Computed values

Crystal & Symmetry & Theory & Result \\
\hline
monoclinic lanthanum scandium lutetium sulfide LaSc$_{3}$Lu$_{4}$S$_{12}$ & No. 6 & r2SCAN & calculated density 5.082 g/cm3; mean nearest-neighbour (NN) spacing 2.606 Å; length of lattice vector a 6.457 Å; b lattice parameter 9.830 Å; c-axis lattice parameter 6.994 Å; angle between the a and c axes of the conventional cell 90.23 ° \\
Ba2SrFe2PbO9 & P-3m1 & r2SCAN & calculated density 7.004 g/cm3; mean nearest-neighbour (NN) spacing 2.120 Å; length of lattice vector a 5.679 Å; c-axis lattice parameter 7.005 Å; mean bond length at the Ba site for 12-fold coordination 2.869 Å; mean bond length at the Sr site for 12-fold coordination 2.806 Å \\